Formula  Case  Functional  Remark  Isotropic ¹⁷O hyperfine coupling a [MHz]  Axial ¹⁷O hyperfine coupling b (A∥ = a + 2b) [MHz]
zircon-type HfO<sub>4</sub>Si  Al–Al complex (Al<sub>Si</sub>–Al<sub>Si</sub>), charge -1, spin 1/2, about Cs symmetry, nucleus: O with 1 Al at 1.73 Å and 2 Hf at 2.04 to 2.18 Å, 2.75 Å from the atom with the most spin, mean of 2 alike  r2SCAN on HSE06 geometries  this charge is never the stable one; in a test radical the isotropic part was over 25% off the all-electron value  -8.98  -11.3